Calculated properties

At the r2SCAN+rVV10 level, a sheet of titanium molybdenum telluride TiMoTe4 [Pmn2_1] (1-layer) shows a mean density of states in a window of roughly ±0.2 eV centred on E_F of 0.723 states/eV per atom. At the DFT-PBEsol level, the thorium rhodium silicide ThRh2Si2 [I4/mmm] shows a mean density of states in a window of roughly ±0.2 eV centred on E_F of 0.513 states/eV per atom. According to AM05, rock-salt TiN [Fm-3m] has a mean density of states in a window of roughly ±0.2 eV centred on E_F of 0.423 states/eV per atom and an average v_F of 7.045 10⁵ m/s. According to DFT (LDA), MgSiTe3 [R3m] (remark: doubtful: the k-mesh, or the interpolation on it, may be too coarse) has a mean density of states in a window of roughly ±0.2 eV centred on E_F of 0.479 states/eV per atom. According to rVV10, titanium monosilicide(1 0 0) [Cmmm] (7.2-Å-thick slab) has a mean density of states in a window of roughly ±0.2 eV centred on E_F of 0.717 states/eV per atom. At the DFT (LDA) level, intermetallic NbRu2Al(1 1 0) [P4/mmm] (4.3-Å-thick slab) shows a mean density of states in a window of roughly ±0.2 eV centred on E_F of 0.923 states/eV per atom. At the DFT (LDA) level, ordered Zr0.5Ti0.5Si2(1 1 0) [F222] (8.6-Å-thick slab) shows a mean density of states in a window of roughly ±0.2 eV centred on E_F of 0.653 states/eV per atom. According to WC, Si3C(11-20) [R3m] (8.2-Å-thick slab) has a mean density of states in a window of roughly ±0.2 eV centred on E_F of 0.293 states/eV per atom. At the rSCAN level, intermetallic AgAuPdSn(1 0 0) [Pmn2_1] (9.4-Å-thick slab) shows a mean density of states in a window of roughly ±0.2 eV centred on E_F of 0.391 states/eV per atom. According to DFT-PBEsol, intermetallic CoNiCu(11-20) [P3m1] (3.7-Å-thick slab) has a mean density of states in a window of roughly ±0.2 eV centred on E_F of 1.307 states/eV per atom, a spin polarization near the Fermi level of -74.06 % and a highest spin magnetic moment among all atomic sites of 1.891 Bohr magnetons. At the DFT-PBE level, intermetallic Ru2PtNi(0 1 0) [Cm] (8.0-Å-thick slab) shows a mean density of states in a window of roughly ±0.2 eV centred on E_F of 1.516 states/eV per atom. At the DFT-PBEsol level, the (0 0 1) facet of molybdenum cobalt boride MoCo2B4 [Immm] (6.2-Å-thick slab) shows a mean density of states in a window of roughly ±0.2 eV centred on E_F of 0.630 states/eV per atom. At the DFT-PBEsol level, the (110) surface of HfZrN2 [P4/mmm] (6.9 Å film) shows a mean density of states in a window of roughly ±0.2 eV centred on E_F of 0.360 states/eV per atom. According to DFT (LDA), a sheet of tantalum tungsten sulfide TaWS4 [Cm] (1-layer) has a mean density of states in a window of roughly ±0.2 eV centred on E_F of 0.385 states/eV per atom. According to DFT-PBEsol, the (111) surface of Nb [Im-3m] (10.5 Å film) has a mean density of states in a window of roughly ±0.2 eV centred on E_F of 1.292 states/eV per atom. At the DFT-PBEsol level, ordered Hf0.5Ti0.5Si(11-20) [R-3m] (3.8-Å-thick slab) shows a mean density of states in a window of roughly ±0.2 eV centred on E_F of 1.226 states/eV per atom. According to DFT (LDA), Ta2S5 [C2/m] (remark: doubtful) has a mean density of states in a window of roughly ±0.2 eV centred on E_F of 0.204 states/eV per atom. According to WC, the strontium nickel germanide SrNi2Ge2 [I4/mmm] has a mean density of states in a window of roughly ±0.2 eV centred on E_F of 0.632 states/eV per atom. According to DFT (LDA), the (0 0 1) facet of lithium platinum boride Li2Pt3B [P4_332] (10.1-Å-thick slab) has a mean density of states in a window of roughly ±0.2 eV centred on E_F of 0.267 states/eV per atom. At the DFT (LDA) level, a (001) film of protactinium dicarbide (film thickness ~9 Å) shows a mean density of states in a window of roughly ±0.2 eV centred on E_F of 0.793 states/eV per atom. According to DFT-PBEsol, rock-salt titanium monocarbide has a mean density of states in a window of roughly ±0.2 eV centred on E_F of 0.150 states/eV per atom and an average v_F of 5.630 10⁵ m/s. At the DFT (LDA) level, the niobium molybdenum arsenide NbMoAs2 [P-6m2] shows a mean density of states in a window of roughly ±0.2 eV centred on E_F of 0.704 states/eV per atom. At the DFT-PBE level, intermetallic Mn3Sn [P6_3/mmc] (remark: doubtful) shows a mean density of states in a window of roughly ±0.2 eV centred on E_F of 0.857 states/eV per atom and a spin polarization near the Fermi level of 7.56 %. At the rev-vdW-DF2 level, ordered Hf0.5Ti0.5N(1 0 0) [P4/nmm] (7.8-Å-thick slab) shows a mean density of states in a window of roughly ±0.2 eV centred on E_F of 0.531 states/eV per atom. According to DFT-PBE, intermetallic NiCu3 [R-3m] has a mean density of states in a window of roughly ±0.2 eV centred on E_F of 0.496 states/eV per atom and an average v_F of 5.610 10⁵ m/s. At the DFT (r2SCAN) level, a (11-20) film of ditantalum carbide (~8 Å thick, outermost Ta replaced by Nb) shows a mean density of states in a window of roughly ±0.2 eV centred on E_F of 0.725 states/eV per atom. At the WC level, the (0 1 0) facet of tungsten molybdenum silicide W2MoSi6 [Immm] (7.9-Å-thick slab) shows a mean density of states in a window of roughly ±0.2 eV centred on E_F of 0.547 states/eV per atom. At the WC level, intermetallic MnFeNi(1 0 0) [I4mm] (3.6-Å-thick slab) shows a mean density of states in a window of roughly ±0.2 eV centred on E_F of 1.173 states/eV per atom, a spin polarization near the Fermi level of -35.68 % and a highest spin magnetic moment among all atomic sites of 3.835 Bohr magnetons. At the DFT-PBEsol level, the tantalum niobium carbide TaNbC [P3m1] shows a mean density of states in a window of roughly ±0.2 eV centred on E_F of 0.301 states/eV per atom, a Hill shear modulus of 128.2 GPa, a polycrystalline Young's modulus (Hill) of 329.2 GPa, a C11 of 464.5 GPa, a C12 of 158.5 GPa and a C13 of 137.9 GPa. According to DFT-PBEsol, ordered TiSi0.5Ge0.5 [C2/m] has a mean density of states in a window of roughly ±0.2 eV centred on E_F of 0.566 states/eV per atom. According to DFT-PBE, intermetallic TiW2(0 1 0) [Cmmm] (20.2-Å-thick slab) has a mean density of states in a window of roughly ±0.2 eV centred on E_F of 1.023 states/eV per atom. According to DFT-PBEsol, the (0001) surface of TaGe2 [P6222] (11.2 Å film) has a mean density of states in a window of roughly ±0.2 eV centred on E_F of 0.711 states/eV per atom.